PBEsol predicts that In5GaP6 (space group C2) has a bulk modulus B$_{0}$ of 69 GPa.

r2SCAN gives intermetallic Zr$_{4}$Pt$_{2}$NiPd (space group No. 6) a bulk modulus B$_{0}$ of 161 GPa.

MACE-MPA-0 (machine-learned potential) predicts that pyrite-type CdO$_{2}$ has a bulk modulus B$_{0}$ of 109 GPa.

SevenNet-l3i5 (machine-learned potential) predicts that the rubidium potassium cadmium oxide RbKCdO$_{2}$ (space group No. 107) has a bulk modulus B$_{0}$ of 24 GPa.

HSE06 predicts that In$_{3}$GaP$_{3}$Sb (space group No. 38) has a bulk modulus B$_{0}$ of 65 GPa.

PET-MAD-S 1.6 (machine-learned potential) predicts that intermetallic Ti$_{2}$Pd$_{2}$In (space group No. 127) has a bulk modulus B$_{0}$ of 135 GPa.

PET-OMat-S (machine-learned potential) predicts that AgTeI (space group No. 12) has a bulk modulus B$_{0}$ of 10 GPa.

MACE-MPA-0 (machine-learned potential) gives intermetallic VFe$_{2}$Pt$_{6}$ (space group No. 69) a bulk modulus B$_{0}$ of 236 GPa.

PET-OMat-S (machine-learned potential) gives Hf$_{8}$C$_{2}$N$_{3}$ (space group No. 12) a bulk modulus B$_{0}$ of 177 GPa.

PBEsol predicts that ZrCu2Ga (space group Fm-3m) has a bulk modulus B$_{0}$ of 144 GPa.

PET-OMat-S (machine-learned potential) predicts that CoMnVS4 (space group Cm) has a bulk modulus B$_{0}$ of 99 GPa.

r2SCAN predicts that marcasite FeS2 (space group Pnnm) has a bulk modulus B$_{0}$ of 155 GPa. When FeS2 (Pnnm) is measured, the bulk modulus is 146.5 GPa (marcasite, 298 K, DAC XRD compression).